Calculated properties

| crystal | symmetry | case | theory | mean atomic volume [Å³/atom] |
|---|---|---|---|---|
| CaCu2Ge2 | I4/mmm | - | TM | 16.8 |
| Mg2BN2Br | C2/c | at 4 GPa | r2SCAN meta-GGA | 14.6 |